Task: estimate the PET-MAD-S 1.6 (machine-learned potential) result for AlB2-type lutetium diboride (P6/mmm) ((0001) biaxial strain, ε∥ = -1.5%, ε⊥ = 0).
Answer: strain energy per atom 5.827 meV/atom and average of the two in-plane principal stresses (tension taken as positive) -5.816 GPa

Q: What does PBEsol give for β-gallium oxide (+4.5% [100] uniaxial strain)?
A: The strain energy per atom is 8.935 meV/atom and the uniaxial stress (tension positive) is 6.244 GPa.